Simulation summary

1. Ge(100)-(2×1), with one H on each dimer atom, reaction Ge-H* + SiHCl3 → Ge-SiHCl2* + HCl, 1.28 nm² cell, gas at 10 Pa: transition-state theory on rev-vdW-DF2//r2SCAN+rVV10 (remark: this method missed its lab check on sticking probabilities; with estimated vibrations) log10[k(250 °C)/s⁻¹] for the adsorbed precursor state reacting -1.9
2. fluorine-functionalized amorphous Al2O3 at a coverage of 7.2 F/nm², reaction Hf(NEtMe)4 → Hf(NEtMe)3* + NEtMe* (Hf(NEtMe)4 = tetrakis(ethylmethylamido)hafnium), lateral cell area: 2.22 nm²: ωB97M-V//r2SCAN+rVV10 (remark: r2SCAN+rVV10 missed its lab check on barriers; one patch of a glass that a learned potential made; the slab has a lower form) saddle-point energy relative to the isolated reactants -2.46 eV
3. W (110), bare, methoxo(methyl)bis(methylcyclopentadienyl)hafnium adsorbed on a full inhibitor layer of butanethiol (bound by BuSH → C4H9S* + ½ H2; 6.1 per nm²), less one molecule per cell,, lateral cell area: 1.48 nm²: optB88-vdW//r2SCAN+rVV10 (remark: not checked against measurements; the reference layer relaxed to a lower form) molecular adsorption energy, E(surface + molecule) − E(surface) − E(molecule) -0.97 eV
4. Cu (111), bare, SiH3(NSi2H6) adsorbed on a full inhibitor layer of butanethiol (bound by BuSH → C4H9S* + ½ H2; 6.1 per nm²), less one molecule per cell,, lateral cell area: 1.48 nm²: r2SCAN+rVV10 shortest silicon–hydrogen distance, from the molecule to an inhibitor 2.77 angstrom, height of the precursor Si atom above the topmost heavy atom of the undisturbed layer 0.2 angstrom, q_Bader of the adsorbed molecule 0.01 e
5. Ru (0001), bare, reaction C6H18NSi2* → CH2* + C5H16NSi2* at a full inhibitor layer of hexamethyldisilazane (bound by SiMe3(NHSiMe3) → Si2C6H18N* + ½ H2; 1.9 per nm²), lateral cell area: 1.57 nm²: optB88-vdW//r2SCAN+rVV10 (remark: r2SCAN+rVV10 missed its lab check on layers' densities and losses) reaction barrier 0.20 eV
6. amorphous WO3 with 4.1 OH per nm² (a model of tungsten's native oxide), carrying the product of O-H* + Ru(C6H6)(chd) → O-Ru(C6H6)(chd·H)*, reaction Ru(C6H6)(chd·H)* + H2 → RuH(C6H6)* + chd·H2, lateral cell area: 1.46 nm²: HSE06-D3(BJ)//r2SCAN+rVV10 (remark: not checked against measurements; a lower path may exist; one patch of a glass that a learned potential made) activation energy from the adsorbed state 0.50 eV, saddle-point energy relative to the isolated reactants 0.39 eV
7. Mo(110) surface covered by half a monolayer of oxygen on triply coordinated sites in a (2×1) pattern, reaction Ru(EtCp)2 → C14H17Ru* + H* (by C-H scission, on the surface's metal atoms; Ru(EtCp)2 = bis(ethylcyclopentadienyl)ruthenium), lateral cell area 1.12 nm², under 10 Pa of gas: transition-state theory on r2SCAN+rVV10 (remark: this method missed its lab check on sticking probabilities; assumes that the H is carried off) log10 of the net rate per site in s⁻¹ at 150 °C, ignoring competing reactions 4.1, log10 of the net rate per site in s⁻¹ at 250 °C, ignoring competing reactions 3.7, log10 of the net rate per site in s⁻¹ at 350 °C, ignoring competing reactions 3.1, log10 of the net rate per site in s⁻¹ at 450 °C, ignoring competing reactions 2.6
8. clean TiN (100) facet, reaction RuCpEt(CO)2 → Ru(C5H5)Et(CO)* + CO* (RuCpEt(CO)2 = dicarbonyl(cyclopentadienyl)(ethyl)ruthenium) at a full inhibitor layer of acetylacetone (enol) (bound by Hacac → C5H7O2* + ½ H2; 3.4 per nm²), less one molecule per cell,, lateral cell area 1.78 nm², under 10 Pa of gas: transition-state theory on r2SCAN+rVV10 (remark: not checked against measurements; an unconfirmed saddle; its electronic state is in doubt; the product can fall back, so it assumes a further step that takes 1 s; with estimated vibrations) log10 of the net rate per site in s⁻¹ at 150 °C, ignoring competing reactions -26.3, log10 of the net rate per site in s⁻¹ at 250 °C, ignoring competing reactions -24.4, log10 of the net rate per site in s⁻¹ at 350 °C, ignoring competing reactions -23.1